With r²SCAN, we obtain for Cd2ScPd2 (C2/m) a mean bond length between the Cd site and its 14 nearest neighbours of 3.059 angstrom.